With LAK ΔSCF on r2SCAN geometries, we obtain for a Ga atom (neighbours O at 1.85, 1.85 and 1.95 Å; H at 1.59 Å; nearest metal Ga at 3.09 Å; 1.59 Å from the defect) at an O vacancy holding two H (charge 0; as two H on metals; the missing O was bonded to 3 Ga; nearest metals Ga at 1.9 Å, Ga at 2.2 Å, Ga at 2.6 Å, Ga at 2.7 Å and Ga at 2.9 Å) in Ga2O3 with an amorphous structure (remark: not checked against measurements; a learned potential made the glass) a Ga 2p core-level binding energy shift relative to the Ga average in the defect-free film of -0.27 eV.